First-principles data

## monoclinic HfO2(010) between TiN(001) electrodes, interstitial O (2.1 Å into the monoclinic HfO2(010) from the electrode's outer plane; nearest its centre are O at 0.0 Å, Hf at 2.0 Å and Ti at 2.1 Å) in a stack
PBEsol on r2SCAN geometries results
remark: atoms' shifts narrowly missed their lab check; one small model of the interface; the stack has a lower, rebuilt form; includes a wider rearrangement of the stack; atoms move off their sites
initial-state N 1s binding-energy shift caused by the defect (one atom 2.8 Å from the defect's centre): 0.05 eV
initial-state N 1s binding-energy shift caused by the defect (one atom 2.9 Å from the defect's centre): -0.40 eV
initial-state N 1s binding-energy shift caused by the defect (one atom 3.0 Å from the defect's centre): 0.12 eV
initial-state O 1s binding-energy shift caused by the defect (one atom 3.0 Å from the defect's centre): -0.64 eV
initial-state N 1s binding-energy shift caused by the defect (one atom 3.1 Å from the defect's centre): -0.06 eV
initial-state O 1s binding-energy shift caused by the defect (one atom 3.2 Å from the defect's centre): -0.57 eV